With HSE06 hybrid DFT, we obtain for interstitial Ga near the interface of amorphous Al2O3 on amorphous InGaZn4O7 (4.6 Å into the amorphous Al2O3 from interface 2, bonded to 4 O at charge +3, bonded to 1 O at charge +1) (remark: one site in one model; a metastable level; this method missed its lab check; includes rebonding) a Franck–Condon (vertical) transition level from charge +1 to +2, above E$_v$ of a-InGaZn$_4$O$_7$ of 0.72 eV, a relaxation energy after the vertical transition from charge +1 to +2 of 1.70 eV and a configuration-coordinate difference ΔQ between the +2 and +1 charge states of 5.1 amu^½ Å.